First-principles data

crystal; space group; system; functional; Sb isomer shift δ (vs. InSb) [mm/s]; eQV_zz(Sb) [mm/s]; main component Vzz of the EFG tensor at Sb [×10²¹ V/m²]; electric field gradient asymmetry η at the antimony nucleus
Sc5Sb4Te; #87; recoil-free γ-ray resonance absorption by antimony-121; r²SCAN+rVV10; 1.44; 0.59; -1.35; 0.08